Relaxed structures from a DFT study of the etch step (*N)2(*NH)SiCl + H2O(g) → (*N)2(*NH)Si(OH) + HCl(g) (H2O replacing Cl) on β-Si3N4(0001) with 6.0 NH2 and 6.0 NH per nm²

They can include metastable forms, forms that only their symmetry keeps from distorting, and reference structures, such as a clean host or a free molecule. Many lattices were held, and may come from another functional. Learned potentials proposed many of the starting structures, and made any amorphous part.

A slab (1 Cl, 45 H, 68 N, 1 O and 45 Si atoms), relaxed in r2SCAN+rVV10 with the first 60 atoms held:
160
Lattice="13.1581 0 0 -6.5791 11.3953 0 0 0 25" pbc="T T F"
H 10.907 0.976 6
H 6.859 1.361 6
H 1.971 1.461 6
H 4.328 4.775 6
H 0.28 5.159 6
H 8.55 5.26 6
H -2.251 8.573 6
H 6.859 8.958 6
H 1.971 9.058 6
H 4.546 1.866 6.36
H -0.657 2.727 6.36
H 9.269 3.005 6.359
H -2.033 5.664 6.36
H 5.922 6.525 6.36
H 2.689 6.803 6.359
H 4.546 9.463 6.36
H -0.657 10.323 6.36
H -3.89 10.602 6.359
N 8.772 0 7.197
Si 10.487 0.212 7.197
Si 7.731 1.379 7.197
Si 1.52 2.207 7.197
N -0.203 2.392 7.197
N 4.609 2.426 7.197
N 8.752 2.779 7.197
N 2.193 3.798 7.197
Si 3.908 4.011 7.197
Si 1.152 5.177 7.197
Si 8.099 6.006 7.197
N -1.97 6.225 7.197
N 6.376 6.191 7.197
N 2.173 6.577 7.197
N -4.386 7.597 7.197
Si -2.672 7.809 7.197
Si 7.731 8.975 7.197
Si 1.52 9.804 7.197
N -0.203 9.989 7.197
N 4.609 10.023 7.197
N -4.406 10.375 7.197
N 4.386 0 8.649
N 10.985 1.02 8.649
N 1.97 1.372 8.649
N 6.783 1.406 8.649
Si 5.059 1.591 8.649
Si -1.152 2.42 8.649
Si 9.251 3.586 8.649
N -2.193 3.799 8.649
N 4.406 4.818 8.649
N 0.203 5.205 8.649
N 8.549 5.171 8.649
Si -1.52 5.389 8.649
Si 5.427 6.218 8.649
Si 2.672 7.384 8.649
N 4.386 7.597 8.649
N -2.173 8.617 8.649
N 1.97 8.969 8.649
N 6.782 9.003 8.649
Si 5.059 9.188 8.649
Si -1.152 10.017 8.649
Si -3.908 11.183 8.649
Si 10.493 0.199 10.103
Si 7.74 1.388 10.099
Si 1.509 2.211 10.096
N -0.217 2.389 10.1
N 4.614 2.414 10.094
N 8.76 2.791 10.093
N 2.191 3.801 10.129
Si 3.914 4.002 10.101
Si 1.157 5.192 10.102
Si 8.086 6.007 10.101
N -1.963 6.209 10.094
N 6.361 6.189 10.093
N 2.18 6.592 10.095
N -4.384 7.597 10.128
Si -2.664 7.797 10.103
Si 7.738 8.985 10.102
Si 1.505 9.805 10.101
N -0.22 9.988 10.094
N 4.619 10.011 10.094
N -4.403 10.392 10.093
N 2.193 11.394 10.127
Si 5.078 1.583 11.549
N 4.388 -0.001 11.647
N 10.985 1 11.558
N 1.968 1.382 11.559
N 6.795 1.413 11.55
Si -1.171 2.399 11.556
Si 9.241 3.6 11.555
N 4.409 4.806 11.553
N 0.209 5.22 11.56
N 8.53 5.174 11.554
Si -1.514 5.384 11.557
Si 5.418 6.211 11.555
Si 2.674 7.407 11.552
N 4.39 7.602 11.643
N -2.165 8.594 11.557
N 1.952 8.974 11.553
N 6.795 9.005 11.551
Si 5.079 9.189 11.557
Si -1.163 10 11.558
Si -3.908 11.187 11.556
N 10.964 3.793 11.652
N -0.155 2.401 12.941
N 4.571 2.464 12.925
N 8.741 2.728 12.934
N -2.025 6.244 12.942
N 6.415 6.211 12.942
N 2.189 6.528 12.932
N -0.156 10.01 12.938
N 4.573 10.058 12.936
N -4.411 10.308 12.914
Si 10.479 0.23 13.035
Si 7.723 1.359 13.013
Si 1.529 2.247 12.978
Si 3.905 4.033 13.016
Si 1.148 5.18 13.01
Si 8.111 6.003 13.02
Si -2.688 7.826 13.023
Si 7.719 8.957 13.019
Si 1.54 9.805 13.019
N 2.194 3.812 13.151
N 8.767 7.591 13.178
N 2.19 11.394 13.171
H 9.503 2.674 13.613
H -2.478 5.614 13.609
H 2.946 6.483 13.615
H 6.083 6.898 13.621
H 4.19 9.425 13.638
H -0.509 10.67 13.63
H 4.341 1.843 13.694
H -0.548 2.964 13.691
H -3.739 10.362 13.676
N 10.856 1.133 14.441
N 6.727 1.3 14.43
N 4.32 4.912 14.44
N 8.68 5.17 14.42
H -0.542 5.902 14.438
N -2.237 8.712 14.432
N 6.721 8.885 14.426
N 2.105 8.978 14.423
N 0.183 5.189 14.463
H 6.161 2.111 14.636
H 8.375 4.216 14.558
H 5.293 5.141 14.587
H 1.793 8.029 14.574
H -1.255 8.907 14.574
H 6.103 9.672 14.579
H 11.774 1.424 14.746
Cl 2.077 1.299 14.783
H 10.258 0.981 15.24
H 7.217 0.991 15.26
H 3.882 4.569 15.286
H 0.778 5.353 15.272
H 8.643 5.702 15.28
H -2.682 8.406 15.287
H 7.238 8.674 15.271
H 2.099 9.518 15.278
H -0.351 3.69 15.613
H 0.402 2.457 16.106
O -0.447 2.909 16.193

A slab (1 Cl, 45 H, 68 N, 1 O and 45 Si atoms), relaxed in r2SCAN+rVV10 with the first 60 atoms held:
160
Lattice="13.1581 0 0 -6.5791 11.3953 0 0 0 25" pbc="T T F"
H 10.907 0.976 6
H 6.859 1.361 6
H 1.971 1.461 6
H 4.328 4.775 6
H 0.28 5.159 6
H 8.55 5.26 6
H -2.251 8.573 6
H 6.859 8.958 6
H 1.971 9.058 6
H 4.546 1.866 6.36
H -0.657 2.727 6.36
H 9.269 3.005 6.359
H -2.033 5.664 6.36
H 5.922 6.525 6.36
H 2.689 6.803 6.359
H 4.546 9.463 6.36
H -0.657 10.323 6.36
H -3.89 10.602 6.359
N 8.772 0 7.197
Si 10.487 0.212 7.197
Si 7.731 1.379 7.197
Si 1.52 2.207 7.197
N -0.203 2.392 7.197
N 4.609 2.426 7.197
N 8.752 2.779 7.197
N 2.193 3.798 7.197
Si 3.908 4.011 7.197
Si 1.152 5.177 7.197
Si 8.099 6.006 7.197
N -1.97 6.225 7.197
N 6.376 6.191 7.197
N 2.173 6.577 7.197
N -4.386 7.597 7.197
Si -2.672 7.809 7.197
Si 7.731 8.975 7.197
Si 1.52 9.804 7.197
N -0.203 9.989 7.197
N 4.609 10.023 7.197
N -4.406 10.375 7.197
N 4.386 0 8.649
N 10.985 1.02 8.649
N 1.97 1.372 8.649
N 6.783 1.406 8.649
Si 5.059 1.591 8.649
Si -1.152 2.42 8.649
Si 9.251 3.586 8.649
N -2.193 3.799 8.649
N 4.406 4.818 8.649
N 0.203 5.205 8.649
N 8.549 5.171 8.649
Si -1.52 5.389 8.649
Si 5.427 6.218 8.649
Si 2.672 7.384 8.649
N 4.386 7.597 8.649
N -2.173 8.617 8.649
N 1.97 8.969 8.649
N 6.782 9.003 8.649
Si 5.059 9.188 8.649
Si -1.152 10.017 8.649
Si -3.908 11.183 8.649
N 8.771 0.001 10.13
Si 10.49 0.197 10.098
Si 7.738 1.391 10.102
Si 1.509 2.212 10.097
N -0.218 2.385 10.099
N 4.615 2.413 10.096
N 8.762 2.791 10.096
N 2.191 3.799 10.124
Si 3.912 4.001 10.101
Si 1.156 5.192 10.106
Si 8.085 6.006 10.102
N -1.962 6.21 10.094
N 6.36 6.185 10.094
N 2.18 6.592 10.09
N -4.385 7.596 10.129
Si -2.664 7.796 10.102
Si 7.738 8.985 10.101
Si 1.504 9.805 10.101
N -0.221 9.991 10.095
N 4.618 10.011 10.092
N -4.405 10.394 10.095
Si -1.174 2.407 11.55
Si 2.671 7.404 11.547
Si 5.077 9.174 11.547
N 4.383 0.003 11.65
N 10.983 1 11.557
N 1.957 1.382 11.566
N 6.796 1.419 11.558
Si 5.075 1.588 11.556
Si 9.246 3.606 11.555
N 4.406 4.798 11.554
N 0.218 5.221 11.56
N 8.529 5.174 11.556
Si -1.498 5.392 11.559
Si 5.416 6.2 11.557
N 4.389 7.592 11.636
N -2.173 8.602 11.553
N 1.954 8.978 11.553
N 6.793 9.006 11.55
Si -1.168 10.005 11.556
Si -3.914 11.19 11.56
N -2.192 3.8 11.651
N -0.17 2.405 12.942
N 4.557 2.465 12.931
N 8.759 2.717 12.933
N 6.418 6.2 12.941
N -2.028 6.259 12.928
N 2.174 6.54 12.922
N -0.16 10.015 12.934
N 4.552 10.034 12.924
N -4.42 10.314 12.921
Si 10.466 0.206 13.004
Si 7.723 1.361 13.022
Si 1.517 2.257 12.979
Si 3.889 4.038 13.024
Si 1.138 5.195 13.047
Si 8.114 6.004 13.023
Si -2.691 7.832 13.02
Si 7.715 8.956 13.019
Si 1.532 9.796 13.022
N 2.181 3.813 13.147
N 8.764 7.594 13.182
N 2.188 11.392 13.19
H -2.416 5.628 13.629
H 2.899 6.533 13.639
H 6.073 6.87 13.631
H 4.144 9.398 13.611
H -0.518 10.662 13.635
H 4.323 1.843 13.699
H 9.48 2.736 13.65
H -0.564 2.983 13.679
H -3.747 10.367 13.682
N 6.732 1.315 14.438
N 4.303 4.916 14.44
N 8.68 5.169 14.427
N -2.242 8.719 14.431
N 6.711 8.878 14.423
N 2.085 8.969 14.433
H 12.015 0.941 14.532
N 11.003 1.023 14.459
N 0.269 5.291 14.504
H -0.479 5.969 14.548
H 6.144 2.115 14.628
H 8.323 4.239 14.599
H 5.269 5.126 14.639
H 1.757 8.025 14.588
H -1.257 8.887 14.583
H 6.06 9.639 14.561
Cl 1.979 1.317 14.817
H 0.073 4.505 15.114
H 10.588 0.563 15.266
H 7.219 1.021 15.275
H 3.768 4.694 15.269
H 8.682 5.721 15.275
H -2.694 8.41 15.281
H 7.221 8.683 15.276
H 2.034 9.515 15.283
H -1.464 2.538 15.651
H -0.033 2.428 16.181
O -0.802 3.012 16.185

A slab (1 Cl, 45 H, 68 N, 1 O and 45 Si atoms), relaxed in r2SCAN+rVV10 with the first 60 atoms held:
160
Lattice="13.1581 0 0 -6.5791 11.3953 0 0 0 25" pbc="T T F"
H 10.907 0.976 6
H 6.859 1.361 6
H 1.971 1.461 6
H 4.328 4.775 6
H 0.28 5.159 6
H 8.55 5.26 6
H -2.251 8.573 6
H 6.859 8.958 6
H 1.971 9.058 6
H 4.546 1.866 6.36
H -0.657 2.727 6.36
H 9.269 3.005 6.359
H -2.033 5.664 6.36
H 5.922 6.525 6.36
H 2.689 6.803 6.359
H 4.546 9.463 6.36
H -0.657 10.323 6.36
H -3.89 10.602 6.359
N 8.772 0 7.197
Si 10.487 0.212 7.197
Si 7.731 1.379 7.197
Si 1.52 2.207 7.197
N -0.203 2.392 7.197
N 4.609 2.426 7.197
N 8.752 2.779 7.197
N 2.193 3.798 7.197
Si 3.908 4.011 7.197
Si 1.152 5.177 7.197
Si 8.099 6.006 7.197
N -1.97 6.225 7.197
N 6.376 6.191 7.197
N 2.173 6.577 7.197
N -4.386 7.597 7.197
Si -2.672 7.809 7.197
Si 7.731 8.975 7.197
Si 1.52 9.804 7.197
N -0.203 9.989 7.197
N 4.609 10.023 7.197
N -4.406 10.375 7.197
N 4.386 0 8.649
N 10.985 1.02 8.649
N 1.97 1.372 8.649
N 6.783 1.406 8.649
Si 5.059 1.591 8.649
Si -1.152 2.42 8.649
Si 9.251 3.586 8.649
N -2.193 3.799 8.649
N 4.406 4.818 8.649
N 0.203 5.205 8.649
N 8.549 5.171 8.649
Si -1.52 5.389 8.649
Si 5.427 6.218 8.649
Si 2.672 7.384 8.649
N 4.386 7.597 8.649
N -2.173 8.617 8.649
N 1.97 8.969 8.649
N 6.782 9.003 8.649
Si 5.059 9.188 8.649
Si -1.152 10.017 8.649
Si -3.908 11.183 8.649
N 8.773 0 10.129
Si 10.493 0.199 10.101
Si 7.74 1.389 10.101
Si 1.508 2.211 10.095
N -0.217 2.388 10.098
N 4.614 2.413 10.095
N 8.761 2.792 10.094
N 2.192 3.8 10.127
Si 3.913 4.001 10.1
Si 1.158 5.192 10.101
Si 8.086 6.007 10.102
N -1.963 6.211 10.094
N 6.361 6.188 10.093
N 2.181 6.591 10.095
N -4.386 7.597 10.129
Si -2.666 7.797 10.102
Si 7.736 8.985 10.102
Si 1.505 9.805 10.102
N -0.22 9.99 10.095
N 4.617 10.01 10.093
N -4.404 10.393 10.094
N 10.989 1.001 11.557
N 1.963 1.38 11.561
N 6.795 1.415 11.554
Si 5.077 1.583 11.552
Si -1.169 2.405 11.555
Si 9.246 3.602 11.557
N 4.409 4.804 11.552
N 0.213 5.221 11.553
N 8.533 5.174 11.555
Si -1.508 5.39 11.558
Si 5.419 6.208 11.556
Si 2.667 7.405 11.555
N 4.385 7.596 11.645
N -2.171 8.6 11.555
N 1.951 8.975 11.555
N 6.791 9.007 11.55
Si 5.074 9.183 11.554
Si -1.165 10.001 11.558
Si -3.912 11.186 11.559
N 4.385 -0.001 11.65
N -2.191 3.798 11.651
N -0.16 2.415 12.946
N 4.567 2.463 12.927
N 8.753 2.724 12.936
N 6.419 6.208 12.94
N -2.013 6.259 12.939
N 2.168 6.535 12.939
N -0.159 10.009 12.938
N 4.555 10.047 12.931
N -4.423 10.316 12.923
Si 10.475 0.225 13.022
Si 7.725 1.362 13.017
Si 1.524 2.256 12.97
Si 3.904 4.034 13.016
Si 1.137 5.179 13.015
Si 8.116 6.005 13.02
Si -2.688 7.83 13.023
Si 7.712 8.955 13.02
Si 1.536 9.804 13.021
N 2.195 3.814 13.144
N 8.768 7.595 13.176
N 2.189 11.394 13.18
H 9.508 2.676 13.623
H -0.499 3.093 13.633
H -2.43 5.627 13.624
H 2.919 6.494 13.629
H 6.092 6.902 13.616
H 4.141 9.413 13.615
H -0.516 10.661 13.636
H 4.338 1.842 13.696
H -3.736 10.354 13.672
N 10.915 1.127 14.428
N 6.729 1.309 14.434
N 4.322 4.917 14.434
N 0.148 5.073 14.422
N 8.685 5.175 14.424
N -2.254 8.727 14.431
N 6.703 8.864 14.412
N 2.102 8.98 14.427
H 6.01 9.587 14.545
H 11.904 1.293 14.563
H 6.161 2.122 14.628
H 8.381 4.221 14.562
H 5.295 5.15 14.578
H -0.524 5.809 14.591
H 1.786 8.035 14.594
H -1.275 8.903 14.608
Cl 2.047 1.338 14.81
H 10.523 0.743 15.28
H 7.235 1.026 15.265
H 3.878 4.594 15.284
H 0.632 4.799 15.267
H 8.627 5.711 15.279
H -2.749 8.47 15.274
H 7.177 8.676 15.286
H 2.123 9.527 15.277
H -6.081 11.172 15.909
O 6.543 10.897 16.668
H 0.225 0.114 17.362

A slab (44 H, 68 N, 1 O and 45 Si atoms), relaxed in r2SCAN+rVV10 with the first 60 atoms held:
158
Lattice="13.1581 0 0 -6.5791 11.3953 0 0 0 25" pbc="T T F"
H 10.907 0.976 6
H 6.859 1.361 6
H 1.971 1.461 6
H 4.328 4.775 6
H 0.28 5.159 6
H 8.55 5.26 6
H -2.251 8.573 6
H 6.859 8.958 6
H 1.971 9.058 6
H 4.546 1.866 6.36
H -0.657 2.727 6.36
H 9.269 3.005 6.359
H -2.033 5.664 6.36
H 5.922 6.525 6.36
H 2.689 6.803 6.359
H 4.546 9.463 6.36
H -0.657 10.323 6.36
H -3.89 10.602 6.359
N 8.772 0 7.197
Si 10.487 0.212 7.197
Si 7.731 1.379 7.197
Si 1.52 2.207 7.197
N -0.203 2.392 7.197
N 4.609 2.426 7.197
N 8.752 2.779 7.197
N 2.193 3.798 7.197
Si 3.908 4.011 7.197
Si 1.152 5.177 7.197
Si 8.099 6.006 7.197
N -1.97 6.225 7.197
N 6.376 6.191 7.197
N 2.173 6.577 7.197
N -4.386 7.597 7.197
Si -2.672 7.809 7.197
Si 7.731 8.975 7.197
Si 1.52 9.804 7.197
N -0.203 9.989 7.197
N 4.609 10.023 7.197
N -4.406 10.375 7.197
N 4.386 0 8.649
N 10.985 1.02 8.649
N 1.97 1.372 8.649
N 6.783 1.406 8.649
Si 5.059 1.591 8.649
Si -1.152 2.42 8.649
Si 9.251 3.586 8.649
N -2.193 3.799 8.649
N 4.406 4.818 8.649
N 0.203 5.205 8.649
N 8.549 5.171 8.649
Si -1.52 5.389 8.649
Si 5.427 6.218 8.649
Si 2.672 7.384 8.649
N 4.386 7.597 8.649
N -2.173 8.617 8.649
N 1.97 8.969 8.649
N 6.782 9.003 8.649
Si 5.059 9.188 8.649
Si -1.152 10.017 8.649
Si -3.908 11.183 8.649
N 8.773 0.001 10.131
Si 10.494 0.2 10.102
Si 7.741 1.392 10.101
Si 1.508 2.212 10.096
N -0.217 2.39 10.096
N 4.619 2.417 10.093
N 8.763 2.793 10.096
N 2.193 3.802 10.131
Si 3.914 4.002 10.101
Si 1.157 5.192 10.102
Si 8.085 6.007 10.099
N -1.959 6.214 10.093
N 6.359 6.185 10.094
N 2.179 6.592 10.095
N -4.386 7.595 10.117
Si -2.667 7.8 10.103
Si 7.736 8.979 10.099
Si 1.504 9.806 10.101
N -0.22 9.99 10.095
N 4.617 10.01 10.093
N -4.399 10.386 10.102
Si 5.08 1.589 11.549
N 6.787 8.983 11.542
N 4.389 0.007 11.643
N 10.992 1.004 11.557
N 1.972 1.39 11.551
N 6.798 1.423 11.555
Si -1.165 2.41 11.557
Si 9.246 3.608 11.558
N 4.408 4.803 11.557
N 0.216 5.217 11.557
N 8.533 5.178 11.552
Si -1.506 5.394 11.557
Si 5.419 6.208 11.557
Si 2.666 7.404 11.554
N 4.384 7.595 11.647
N -2.183 8.61 11.553
N 1.953 8.976 11.554
Si 5.076 9.18 11.552
Si -1.169 10.004 11.556
Si -3.909 11.197 11.559
N -2.19 3.802 11.652
N -0.153 2.421 12.942
N 4.565 2.461 12.931
N 8.749 2.733 12.939
N 6.422 6.207 12.94
N -2.006 6.269 12.933
N 2.172 6.531 12.938
N -0.154 10.024 12.931
N 4.568 10.05 12.933
N -4.453 10.349 12.935
Si 10.481 0.226 13.02
Si 7.729 1.366 13.016
Si 1.536 2.234 12.982
Si 3.9 4.035 13.021
Si 1.138 5.177 13.022
Si 8.123 6.018 13.014
Si -2.688 7.834 13.035
Si 7.712 8.967 13.013
Si 1.538 9.81 13.017
N -4.395 7.613 13.141
N 8.775 0.003 13.183
N 2.192 3.81 13.194
H 4.248 1.817 13.649
H 9.5 2.701 13.63
H -0.49 3.109 13.618
H -2.408 5.64 13.63
H 2.927 6.496 13.623
H 6.087 6.89 13.621
H 4.166 9.416 13.624
H -0.502 10.684 13.627
H -4.337 10.881 13.791
O 2.031 1.357 14.318
N 10.924 1.126 14.426
N 6.728 1.306 14.431
N 4.343 4.924 14.431
N 0.139 5.102 14.429
N 8.701 5.209 14.421
N 6.732 8.899 14.431
N 2.094 8.978 14.426
N -2.176 8.528 14.523
H -1.194 8.778 14.539
H 11.908 1.311 14.567
H 6.13 2.105 14.594
H 8.383 4.272 14.619
H 5.319 5.147 14.569
H -0.537 5.843 14.563
H 1.767 8.032 14.567
H 6.083 9.656 14.592
H -2.71 9.327 14.84
H 2.148 1.929 15.081
H 10.483 0.808 15.28
H 7.238 1.065 15.272
H 3.886 4.653 15.29
H 0.637 4.904 15.287
H 8.78 5.778 15.253
H 7.237 8.653 15.272
H 2.036 9.519 15.279
